Simulation summary

formula  case  theory  remark  core-level Al 2p3/2 binding energy (from the Fermi level, calibrated to one measured line) [eV]
bare NiAl(110)  surface Al atom (bonded to 6 Ni and 4 Al, and to Ni of the adsorbate; level with the adsorbate-free surface's top heavy atom; one of 2 alike) beside intact adsorbed Ni(CO)4, coverage 1.08 per nm²  RPBE ΔSCF on r²SCAN+rVV10 geometries  its lab check passed, but had no case like this; partly dissociated, with a bond stretched by over 18%; its calibration, in a metal, may not carry over; at best metastable, as a reacted form is lower  72.66